Simulation summary

L12 Pt3Zn (Pm-3m) by DFT (PBE) → magnetic moment per atom 0.00 Bohr magnetons per atom
Gd₂LuH₃S₃ (P6̄m2) by DFT (r2SCAN) → volume per atom 15.2 Å3/atom
BeWN₂ (P6₃mc) by r2SCANh → magnetic moment per atom 0.00 Bohr magnetons per atom
Mn7Cl12 (R-3m) by r2SCAN+U+rVV10 → volume per atom 22.7 Å3/atom
yttrium oxyselenide (P3̄m1) by DFT (r2SCAN) → calculated density 5.54 g/cm^3, E_coh per atom 6.71 eV per atom
NaCuMnSe2 (P3m1) by DFT (r2SCAN) → largest atomic magnetic moment 4.14 μ_B, volume magnetization μ_0M 0.00 T, energy of the lowest non-ferromagnetic order relative to the ferromagnetic state -89 meV per magnetic atom
TlCuMn3Se4 (Cmme) by DFT (r2SCAN) → ΔE_f -0.72 eV per atom
germanium diarsenide (P3̄m1) by DFT (r2SCAN) → ΔE_f 0.19 eV per atom
K₂ScCrO₄ (R3̄m) by r2SCAN+U → calculated density 3.87 g/cm^3, decomposition energy (negative if stable) 15 meV/atom
K2HfCl6 (Fm-3m) by hybrid DFT (HSE06) → calculated minimum direct band gap 5.33 eV
BaHgCdSb₂ (Pnma) by DFT (r2SCAN) → calculated density 7.20 g/cm^3, decomposition energy (negative if stable) 35 meV/atom, E_coh per atom 2.32 eV per atom, DOS(E_F) 0.041 per eV per atom
Na₂Al₃AsTe₄ (P1) by HSEsol → ΔE_f -0.67 eV per atom
YbSiH₆ (C2/c) by DFT (PBE) → magnetic moment per atom 0.00 Bohr magnetons per atom
BaPr2MnS5 (I4/mcm) by hybrid DFT (HSE06) (remark: 4f levels left out) → calculated bandgap 2.11 eV
Tl3Cd2AsI4 (P-4m2) by r2SCAN+rVV10 → calculated bandgap 0.73 eV
AgAuF4 (Immm) by hybrid DFT (HSE06) → calculated minimum direct band gap 3.35 eV
NaLiCl₂ (I4̄2d) by DFT (r2SCAN) → volume per atom 24.3 Å3/atom
Y₂NF₂ (P3̄m1) by r2SCAN+rVV10 → magnetic moment per atom 0.00 Bohr magnetons per atom
Rb₂LiFeCl₆ (Fm3̄m) by r2SCAN+U+rVV10 → volume per atom 24.0 Å3/atom
Mn₂Co₄GaAl (P4/mmm) by DFT (r2SCAN) → volume per atom 11.4 Å3/atom
yttrium fluoride (Cmcm) by DFT (r2SCAN) → calculated density 5.07 g/cm^3 [measured: YF3 (orthorhombic YF3 type, Pnma): density 5.069 g/cm³ (X-ray density, X-ray diffraction)]
YPb (I41/amd) by DFT (r2SCAN) → calculated bandgap 0.00 eV
cesium tetrabromozincate (Pnma) by HSEsol → magnetic moment per atom 0.00 Bohr magnetons per atom
Pd₂Se₃S (P1̄) by r2SCAN+rVV10 → ΔE_f -0.31 eV per atom